{"compound": "alpha-Sn", "space_group": "Fd-3m", "system": "(111) surface, 11.3 Å film, hydrogen-capped", "method": "r2SCAN", "film thickness t between the outermost non-hydrogen atom centers [angstrom]": 8.394, "d_min (non-H atoms only) [angstrom]": 2.826}
{"compound": "SnGe", "space_group": "P3m1", "system": "(11-20) surface, 4.3 Å film, hydrogen-capped", "method": "PBEsol", "film thickness t between the outermost non-hydrogen atom centers [angstrom]": 2.375, "d_min (non-H atoms only) [angstrom]": 2.434}
{"compound": "germanium-IV(110)", "system": "H-terminated 4.9 Å slab", "method": "LDA", "film thickness t between the outermost non-hydrogen atom centers [angstrom]": 4.640, "d_min (non-H atoms only) [angstrom]": 2.391}
{"compound": "2H-SiC", "space_group": "P63mc", "system": "(11-20) surface, 7.7 Å film, hydrogen-capped", "method": "PBEsol", "film thickness t between the outermost non-hydrogen atom centers [angstrom]": 6.122, "d_min (non-H atoms only) [angstrom]": 1.871}
{"compound": "Si3Ge2Sn", "space_group": "P3m1", "system": "(11-20) surface, 6.0 Å film, hydrogen-capped", "method": "PBEsol", "film thickness t between the outermost non-hydrogen atom centers [angstrom]": 4.333, "d_min (non-H atoms only) [angstrom]": 2.350}
{"compound": "wurtzite SiGe", "space_group": "P63mc", "system": "(10-10) surface, 10.2 Å film, hydrogen-capped", "method": "r2SCAN", "film thickness t between the outermost non-hydrogen atom centers [angstrom]": 7.816, "d_min (non-H atoms only) [angstrom]": 2.386}
{"compound": "ordered Sn₀.₂₅Si₀.₇₅(11-20)", "space_group": "P3m1", "system": "H-terminated 6.0 Å slab", "method": "r2SCAN", "film thickness t between the outermost non-hydrogen atom centers [angstrom]": 4.218, "d_min (non-H atoms only) [angstrom]": 2.354}
{"compound": "R8 elemental silicon(11-20)", "system": "H-terminated 7.0 Å slab", "method": "r2SCAN", "film thickness t between the outermost non-hydrogen atom centers [angstrom]": 6.785, "d_min (non-H atoms only) [angstrom]": 2.310}
{"compound": "Si₅C(100)", "space_group": "I-4m2", "system": "H-terminated 3.6 Å slab", "method": "r2SCAN", "film thickness t between the outermost non-hydrogen atom centers [angstrom]": 2.772, "d_min (non-H atoms only) [angstrom]": 1.897}
{"compound": "ordered Ge₀.₇₅Sn₀.₂₅(11-20)", "space_group": "R3m", "system": "H-terminated 6.4 Å slab", "method": "PBE", "film thickness t between the outermost non-hydrogen atom centers [angstrom]": 4.319, "d_min (non-H atoms only) [angstrom]": 2.476}
{"compound": "ordered Si₀.₅Ge₀.₂₅Sn₀.₂₅(11-20)", "space_group": "R3m", "system": "H-terminated 4.1 Å slab", "method": "PBEsol", "film thickness t between the outermost non-hydrogen atom centers [angstrom]": 2.106, "d_min (non-H atoms only) [angstrom]": 2.339}
{"compound": "ordered Si₀.₂₅Ge₀.₇₅(11-20)", "space_group": "R3m", "system": "H-terminated 8.0 Å slab", "method": "PBE", "film thickness t between the outermost non-hydrogen atom centers [angstrom]": 6.027, "d_min (non-H atoms only) [angstrom]": 2.411}